First-principles data

r²SCAN run on ordered Mg0.5Zn0.5Cu (space group Fm-3m, no. 225) finished: reflectance trough wavelength = 520 nm, minimum reflectance of the dip = 34 %